{"compound": "AcAgHg", "space_group": "P-6m2", "method": "r²SCAN", "magnitude of CQ(Hg) [MHz]": 361, "highest-frequency Hg NQR line [MHz]": 181}
{"compound": "BaHg2TcF8", "space_group": "No. 2", "method": "r²SCAN", "magnitude of CQ(Hg) [MHz]": 499, "highest-frequency Hg NQR line [MHz]": 250}
{"compound": "Hf3Ir2PdAl3", "space_group": "No. 189", "method": "r²SCAN", "magnitude of CQ(Ir) [MHz]": 897, "highest-frequency Ir NQR line [MHz]": 449}
{"compound": "Cu2HgSiSe4", "space_group": "Pmn21", "method": "r²SCAN", "magnitude of CQ(Hg) [MHz]": 49.0, "highest-frequency Hg NQR line [MHz]": 28.2, "asymmetry parameter η of the Si EFG tensor": 0.24}